formula & case & functional & remark & log10 D$_{defect}$ (cm²/s) at 300 °C, ⊥ [-110] \\
\hline
the Mo vacancy on Mo/Si-terminated C11b MoSi2(110) & ideal cut & RPBE + transition-state theory with r2SCAN vibrations & the same calculation in r2SCAN missed its lab check on pure metals' adatoms; a lower path may exist; uses lower magnetic states in which it wasn't relaxed; this ideal face wouldn't be stable in equilibrium & -21.3 \\